Relaxed structures from a DFT study of interstitial O at the C core of the 90° Shockley partial in SiC (F-43m)

They can include metastable forms and reference structures, such as a clean host or a free molecule. Learned potentials proposed many of the starting structures, and made any amorphous part.

The defect in the dipole's cell (C288OSi288, charge -1, net moment 1 μB), relaxed in r2SCAN:
577
Lattice="15.0888 -15.1411 0.0158 16.9147 15.1411 -0.0209 0 0 12.3218" pbc="T T T"
C 8.443 -7.882 0.012
Si 15.61 -7.254 0.006
C 15.645 -5.363 0.008
C 20.928 -5.381 0.007
Si 22.703 -4.784 0.017
Si 6.599 -4.696 0.008
Si 17.435 -4.733 0.008
C 22.758 -2.901 0.019
C 6.524 -2.805 0.003
C 12.192 -2.823 0.003
C 17.539 -2.845 0.01
Si 2.876 -2.197 0.006
Si 14.031 -2.197 0.009
Si 19.343 -2.222 0.004
C 2.622 -0.309 0.03
C 14.294 -0.313 0.013
Si 0.818 0.32 0.001
Si 16.098 0.322 0.009
Si 6.053 0.361 0.015
C 16.278 2.211 0.009
C 11.07 2.347 -0.006
Si 23.555 2.745 0.049
Si 18.083 2.839 0.01
Si 12.822 2.902 0.003
C 18.154 4.731 0.007
C 23.554 4.676 0.024
C 12.865 4.767 0.003
Si 19.952 5.35 0.011
Si 25.355 5.328 -0.002
Si 14.627 5.38 0.003
C 9.339 7.243 -0.005
C 14.634 7.256 -0.001
C 19.966 7.25 0.002
Si 11.107 7.846 0
Si 16.398 7.888 -0.005
Si 21.755 7.886 0.005
C 11.089 9.698 0.007
C 16.362 9.774 -0.014
C 21.73 9.788 -0.008
Si 18.126 10.408 -0.014
Si 24.542 -2.342 0.088
Si 10.911 0.502 0.142
C 25.102 -0.522 0.413
Si 8.812 0.506 1.167
C 26.612 -0.5 1.251
C 9.408 -2.732 1.448
C 13.056 -12.936 1.538
Si 14.816 -12.297 1.545
C 14.741 -10.406 1.545
C 20.032 -10.367 1.529
Si 11.133 -9.807 1.546
Si 16.508 -9.771 1.546
C 11.13 -7.887 1.543
C 16.493 -7.884 1.545
C 21.776 -7.88 1.538
Si 12.93 -7.255 1.546
Si 23.544 -7.286 1.55
Si 18.265 -7.248 1.545
C 12.964 -5.353 1.547
C 18.295 -5.367 1.547
C 7.549 -5.298 1.543
Si 9.366 -4.662 1.506
Si 14.771 -4.73 1.548
Si 20.074 -4.747 1.549
C 20.161 -2.864 1.549
Si 26.973 -2.335 1.508
Si 11.336 -2.151 1.528
Si 16.698 -2.205 1.549
C 22.22 -0.369 1.528
C 16.947 -0.319 1.544
Si 18.787 0.303 1.534
Si 30.17 0.309 1.504
C 3.264 2.228 1.53
C 13.645 2.222 1.544
C 18.969 2.194 1.545
C 8.448 2.319 1.466
Si 26.282 2.717 1.535
Si 4.984 2.905 1.514
Si 10.199 2.949 1.526
Si 15.424 2.851 1.547
C 15.494 4.737 1.543
C 20.851 4.702 1.549
C 26.247 4.662 1.53
C 10.219 4.796 1.538
Si 6.698 5.405 1.507
Si 11.988 5.385 1.542
Si 17.275 5.367 1.544
C 11.987 7.246 1.547
C 22.669 7.247 1.545
C 17.289 7.258 1.537
Si 13.744 7.877 1.539
Si 19.07 7.888 1.538
C 13.71 9.753 1.534
C 19.041 9.785 1.53
Si 15.459 10.397 1.525
Si 20.82 10.429 1.53
C 15.371 12.282 1.51
Si 17.108 12.929 1.515
C 16.89 14.821 1.513
Si 7.545 -7.234 1.555
C 23.54 -5.437 1.557
Si 25.303 -4.86 1.579
C 25.289 -3.041 1.613
C 3.826 -2.815 1.55
C 14.877 -2.837 1.552
Si 21.944 -2.259 1.559
Si 5.61 -2.146 1.565
C 5.341 -0.258 1.611
C 11.754 -0.299 1.592
Si 3.485 0.343 1.56
Si 13.498 0.33 1.565
C 24.402 2.067 1.636
Si 20.809 2.793 1.552
Si 22.659 5.319 1.566
Si 24.021 0.184 1.653
C 9.091 -0.277 2.893
Si 8.599 -2.104 3.02
O 24.502 -0.701 2.953
C 29.269 -0.334 3.004
Si 27.367 0.256 2.964
Si 7.579 2.949 3.014
C 7.58 4.802 3.041
Si 14.457 12.919 3.041
C 15.719 -12.927 3.083
Si 17.467 -12.286 3.089
C 12.051 -10.424 3.083
C 17.398 -10.402 3.085
Si 13.834 -9.785 3.084
Si 19.153 -9.758 3.08
C 8.443 -7.886 3.091
C 13.822 -7.888 3.084
C 19.136 -7.884 3.084
Si 15.607 -7.258 3.085
Si 20.902 -7.263 3.082
Si 10.236 -7.233 3.08
C 15.642 -5.368 3.086
C 20.912 -5.4 3.089
C 10.255 -5.303 3.068
Si 22.682 -4.806 3.098
Si 12.079 -4.705 3.086
Si 17.43 -4.738 3.088
Si 6.651 -4.64 3.089
C 17.532 -2.85 3.087
C 22.707 -2.95 3.105
C 27.84 -2.89 3.08
C 12.161 -2.806 3.097
C 6.646 -2.671 3.088
Si 24.442 -2.359 3.128
Si 2.867 -2.2 3.082
Si 14.021 -2.191 3.094
Si 19.332 -2.231 3.093
C 2.629 -0.308 3.081
C 14.293 -0.308 3.116
C 19.589 -0.344 3.095
Si 0.827 0.322 3.062
Si 10.863 0.348 3.093
Si 16.103 0.321 3.095
Si 21.419 0.257 3.108
C 11.014 2.238 3.061
C 16.284 2.21 3.084
C 21.68 2.151 3.122
C 27.244 2.162 3.053
C 5.824 2.351 3.066
Si 18.089 2.836 3.085
Si 29.032 2.813 3.052
Si 12.788 2.857 3.078
C 12.845 4.738 3.082
C 18.16 4.732 3.082
C 23.555 4.665 3.118
Si 25.356 5.323 3.08
Si 9.342 5.404 3.072
Si 14.617 5.365 3.081
Si 19.959 5.352 3.085
C 14.627 7.246 3.078
C 9.337 7.255 3.079
C 19.977 7.26 3.077
Si 11.104 7.857 3.093
Si 16.394 7.883 3.076
Si 21.772 7.9 3.08
C 11.083 9.707 3.109
C 16.359 9.77 3.066
C 21.763 9.826 3.07
Si 12.817 10.37 3.078
Si 18.122 10.405 3.066
C 18.027 12.294 3.055
Si 6.017 0.501 3.213
Si 23.551 2.728 3.179
Si 8.107 0.512 4.25
C 8.439 2.321 4.549
C 13.04 -12.939 4.613
Si 14.808 -12.303 4.621
C 14.734 -10.412 4.625
C 20.031 -10.365 4.629
Si 11.151 -9.78 4.625
Si 16.502 -9.778 4.625
C 11.141 -7.871 4.62
C 16.484 -7.894 4.626
C 21.777 -7.881 4.62
Si 18.253 -7.263 4.625
Si 23.546 -7.274 4.633
Si 7.543 -7.236 4.632
Si 12.934 -7.249 4.623
C 12.968 -5.353 4.622
C 18.273 -5.39 4.628
C 23.538 -5.423 4.642
C 7.549 -5.303 4.628
Si 20.045 -4.784 4.634
Si 9.363 -4.665 4.62
Si 14.772 -4.732 4.626
C 20.096 -2.926 4.635
C 3.809 -2.834 4.616
C 14.878 -2.843 4.627
C 9.401 -2.736 4.618
Si 26.94 -2.251 4.621
Si 16.692 -2.209 4.627
Si 5.576 -2.147 4.624
C 26.712 -0.365 4.573
C 16.93 -0.323 4.629
Si 3.423 0.333 4.64
Si 18.736 0.307 4.627
Si 30.157 0.308 4.557
C 3.256 2.227 4.618
C 13.634 2.222 4.623
C 18.947 2.199 4.629
Si 15.422 2.846 4.622
Si 20.777 2.809 4.639
Si 26.343 2.813 4.626
Si 4.98 2.909 4.617
Si 10.194 2.904 4.598
C 15.492 4.734 4.621
C 20.84 4.714 4.63
C 26.285 4.718 4.616
C 10.215 4.769 4.607
Si 22.651 5.33 4.641
Si 6.7 5.402 4.592
Si 11.982 5.377 4.624
Si 17.275 5.363 4.62
C 11.984 7.242 4.63
C 17.289 7.254 4.615
C 22.665 7.253 4.623
Si 13.744 7.874 4.618
Si 19.069 7.883 4.616
C 13.712 9.747 4.612
C 19.037 9.777 4.606
Si 15.458 10.398 4.603
Si 20.815 10.419 4.607
C 15.369 12.286 4.587
Si 17.108 12.93 4.591
C 16.897 14.823 4.573
Si 25.287 -4.786 4.664
C 25.259 -2.932 4.669
Si 21.863 -2.365 4.666
Si 11.292 -2.154 4.652
C 22.115 -0.526 4.666
C 5.167 -0.284 4.678
C 11.571 -0.269 4.696
Si 13.433 0.34 4.651
C 24.567 2.156 4.727
C 23.5 -0.643 5.121
Si 24.995 0.322 5.18
C 7.827 -0.284 5.959
C 10.269 -5.328 6.149
C 27.839 -2.907 6.145
Si 8.319 -2.138 6.091
C 29.388 -0.338 6.112
Si 27.593 0.264 6.088
C 5.876 2.255 6.142
Si 29.044 2.83 6.148
Si 7.589 2.935 6.101
C 7.579 4.79 6.127
Si 9.344 5.393 6.145
C 16.364 9.773 6.144
Si 12.817 10.37 6.147
Si 18.127 10.407 6.144
C 18.034 12.296 6.135
Si 14.466 12.909 6.127
C 15.712 -12.93 6.163
Si 17.459 -12.289 6.168
C 12.056 -10.412 6.166
C 17.393 -10.404 6.166
Si 13.837 -9.78 6.167
Si 19.145 -9.749 6.162
C 8.441 -7.882 6.173
C 13.821 -7.884 6.166
C 19.129 -7.883 6.165
Si 15.605 -7.258 6.167
Si 20.897 -7.268 6.163
Si 10.239 -7.242 6.161
C 15.635 -5.369 6.169
C 20.906 -5.413 6.171
Si 22.679 -4.811 6.193
Si 6.6 -4.696 6.167
Si 12.087 -4.716 6.162
Si 17.422 -4.742 6.169
C 22.689 -2.987 6.208
C 17.514 -2.854 6.174
C 6.525 -2.805 6.163
C 12.19 -2.824 6.163
Si 2.876 -2.198 6.164
Si 14.028 -2.199 6.167
Si 19.308 -2.234 6.173
Si 24.378 -2.108 6.165
C 2.623 -0.31 6.186
C 14.286 -0.316 6.169
C 19.53 -0.343 6.174
Si 0.818 0.319 6.154
Si 16.086 0.319 6.163
Si 21.351 0.255 6.17
Si 6.053 0.36 6.174
C 16.275 2.208 6.165
C 21.661 2.152 6.169
C 27.271 2.165 6.159
C 11.071 2.347 6.154
Si 23.525 2.75 6.226
Si 18.078 2.838 6.167
Si 12.823 2.9 6.162
C 18.153 4.731 6.164
C 23.544 4.682 6.184
C 12.866 4.766 6.163
Si 25.35 5.328 6.16
Si 14.629 5.379 6.161
Si 19.951 5.351 6.167
C 9.338 7.246 6.153
C 14.636 7.256 6.157
C 19.967 7.251 6.16
Si 11.097 7.872 6.168
Si 16.4 7.888 6.154
Si 21.756 7.884 6.162
C 11.07 9.737 6.183
C 21.731 9.787 6.15
Si 10.913 0.502 6.301
C 25.26 -0.379 6.936
Si 8.813 0.506 7.327
C 26.709 -0.465 7.544
C 9.408 -2.732 7.609
C 8.449 2.319 7.626
C 13.06 -12.934 7.698
Si 14.818 -12.297 7.704
C 14.74 -10.407 7.706
C 20.032 -10.371 7.69
Si 11.131 -9.803 7.708
Si 16.507 -9.774 7.706
C 11.129 -7.885 7.705
C 16.488 -7.888 7.706
C 21.775 -7.888 7.699
Si 12.928 -7.255 7.707
Si 18.258 -7.256 7.705
Si 23.548 -7.292 7.71
Si 7.544 -7.231 7.715
C 23.538 -5.454 7.72
C 12.961 -5.353 7.709
C 18.282 -5.376 7.709
C 7.549 -5.297 7.704
Si 20.059 -4.763 7.707
Si 25.269 -4.778 7.744
Si 9.366 -4.661 7.667
Si 14.766 -4.732 7.71
C 20.124 -2.879 7.715
C 3.827 -2.815 7.709
C 14.866 -2.84 7.716
Si 21.907 -2.303 7.715
Si 26.941 -2.321 7.691
Si 11.335 -2.151 7.689
Si 16.68 -2.208 7.714
Si 5.611 -2.146 7.725
C 22.155 -0.399 7.687
C 16.897 -0.32 7.716
Si 3.485 0.341 7.719
Si 13.497 0.328 7.726
Si 18.706 0.309 7.707
Si 30.196 0.31 7.659
C 3.263 2.226 7.69
C 13.646 2.219 7.704
C 18.945 2.199 7.71
Si 26.268 2.728 7.707
Si 15.424 2.848 7.707
Si 20.785 2.808 7.716
Si 4.984 2.902 7.675
Si 10.2 2.949 7.686
C 15.495 4.735 7.703
C 20.842 4.713 7.711
C 26.244 4.671 7.696
C 10.219 4.797 7.697
Si 22.652 5.329 7.726
Si 6.698 5.401 7.669
Si 11.988 5.387 7.7
Si 17.275 5.367 7.703
C 11.986 7.249 7.702
C 17.291 7.258 7.697
C 22.666 7.254 7.706
Si 13.746 7.877 7.696
Si 19.071 7.889 7.697
C 13.713 9.75 7.688
C 19.042 9.785 7.689
Si 15.46 10.395 7.683
Si 20.821 10.428 7.689
C 15.376 12.279 7.667
Si 17.112 12.928 7.672
C 16.906 14.82 7.669
C 25.21 -2.928 7.778
C 5.34 -0.258 7.771
C 11.753 -0.3 7.752
C 24.363 2.139 7.817
Si 23.928 0.246 8.045
C 9.091 -0.277 9.054
Si 27.487 0.272 9.108
C 15.72 -12.928 9.243
Si 17.468 -12.288 9.249
C 12.057 -10.417 9.244
C 17.397 -10.404 9.246
Si 13.837 -9.781 9.245
Si 19.151 -9.762 9.241
C 13.824 -7.886 9.246
C 19.131 -7.891 9.244
Si 15.607 -7.257 9.246
Si 20.895 -7.275 9.241
Si 10.236 -7.23 9.242
C 15.641 -5.367 9.248
C 20.899 -5.42 9.248
C 10.255 -5.302 9.23
Si 22.668 -4.846 9.248
Si 12.078 -4.704 9.249
Si 17.427 -4.737 9.249
C 27.853 -2.913 9.229
C 6.646 -2.67 9.249
Si 2.869 -2.2 9.242
Si 8.6 -2.104 9.181
C 2.633 -0.309 9.243
C 19.535 -0.337 9.244
C 29.334 -0.334 9.168
Si 0.833 0.321 9.224
Si 21.342 0.258 9.214
C 11.014 2.237 9.222
C 27.26 2.173 9.216
C 5.824 2.35 9.227
Si 29.041 2.824 9.213
Si 7.579 2.947 9.175
Si 12.789 2.856 9.238
C 12.846 4.735 9.239
C 18.156 4.736 9.246
C 7.581 4.8 9.203
Si 25.352 5.33 9.243
Si 9.344 5.401 9.233
Si 14.618 5.363 9.241
Si 19.955 5.359 9.249
C 9.339 7.25 9.241
C 14.629 7.243 9.235
C 19.976 7.265 9.24
Si 11.103 7.86 9.242
Si 16.395 7.881 9.235
Si 21.771 7.904 9.243
C 11.083 9.712 9.248
C 16.361 9.768 9.225
C 21.762 9.828 9.232
Si 12.824 10.359 9.231
Si 18.124 10.405 9.226
C 18.03 12.293 9.215
Si 14.468 12.914 9.196
C 8.441 -7.881 9.253
Si 6.651 -4.638 9.251
C 22.666 -3.024 9.255
C 17.524 -2.85 9.253
C 12.159 -2.806 9.261
Si 14.017 -2.192 9.26
Si 19.316 -2.227 9.251
C 14.282 -0.308 9.286
Si 10.863 0.347 9.255
Si 16.086 0.323 9.269
C 16.278 2.212 9.251
C 21.653 2.156 9.273
Si 18.08 2.842 9.251
Si 23.527 2.77 9.343
C 23.542 4.694 9.29
Si 24.354 -2.344 9.362
Si 6.016 0.5 9.374
C 23.837 -0.512 9.873
Si 8.107 0.51 10.411
C 22.312 -0.5 10.599
Si 26.97 -2.275 10.748
C 26.787 -0.378 10.652
Si 30.182 0.308 10.723
C 8.439 2.32 10.711
C 15.377 12.283 10.745
C 16.911 14.823 10.741
C 13.049 -12.937 10.774
Si 14.814 -12.3 10.783
C 14.739 -10.409 10.786
C 20.031 -10.365 10.79
Si 11.153 -9.779 10.785
Si 16.506 -9.774 10.786
C 11.141 -7.871 10.781
C 16.489 -7.888 10.787
C 21.778 -7.881 10.782
Si 18.26 -7.255 10.784
Si 23.548 -7.282 10.795
Si 7.543 -7.233 10.794
Si 12.936 -7.248 10.785
C 12.97 -5.351 10.784
C 18.286 -5.376 10.788
C 23.545 -5.43 10.8
C 7.548 -5.301 10.791
Si 20.061 -4.766 10.786
Si 25.304 -4.827 10.806
Si 9.363 -4.664 10.782
Si 14.774 -4.73 10.788
C 25.286 -2.981 10.833
C 20.133 -2.893 10.791
C 3.809 -2.833 10.779
C 14.881 -2.841 10.792
C 9.4 -2.735 10.78
Si 21.911 -2.33 10.775
Si 11.291 -2.154 10.815
Si 16.695 -2.205 10.794
Si 5.575 -2.146 10.786
C 5.166 -0.284 10.841
C 16.935 -0.319 10.799
Si 3.422 0.333 10.804
Si 13.43 0.341 10.819
Si 18.743 0.313 10.789
C 3.256 2.227 10.78
C 13.633 2.223 10.787
C 18.946 2.204 10.794
Si 15.42 2.848 10.788
Si 20.775 2.816 10.795
Si 26.351 2.811 10.783
Si 4.98 2.909 10.779
Si 10.194 2.903 10.76
C 15.491 4.735 10.784
C 20.839 4.72 10.794
C 26.284 4.716 10.776
C 10.215 4.767 10.769
Si 22.647 5.341 10.81
Si 6.7 5.401 10.754
Si 11.983 5.373 10.779
Si 17.273 5.365 10.785
C 11.986 7.235 10.78
C 17.288 7.255 10.778
C 22.663 7.26 10.79
Si 13.747 7.867 10.776
Si 19.069 7.885 10.779
C 13.719 9.736 10.767
C 19.037 9.779 10.769
Si 15.462 10.394 10.762
Si 20.814 10.42 10.77
Si 17.115 12.929 10.752
C 11.569 -0.269 10.861
C 24.571 2.145 10.879
Si 25.038 0.253 11.017
C 7.827 -0.285 12.121
Si 21.523 0.259 12.242
Si 27.587 0.259 12.203
C 15.714 -12.927 12.327
Si 17.461 -12.285 12.33
C 12.058 -10.414 12.326
C 17.397 -10.398 12.327
Si 13.839 -9.778 12.327
Si 19.15 -9.742 12.323
C 13.825 -7.882 12.327
C 19.138 -7.869 12.325
Si 20.908 -7.252 12.322
Si 10.241 -7.241 12.322
C 10.27 -5.328 12.31
Si 12.089 -4.715 12.324
C 27.857 -2.921 12.29
Si 8.318 -2.138 12.253
C 19.643 -0.339 12.29
C 29.381 -0.34 12.27
C 21.695 2.157 12.309
C 27.279 2.158 12.309
C 5.875 2.255 12.304
Si 29.051 2.828 12.305
Si 7.588 2.935 12.263
C 7.579 4.79 12.289
Si 9.344 5.39 12.308
Si 12.829 10.352 12.301
C 18.033 12.297 12.299
Si 14.477 12.906 12.282
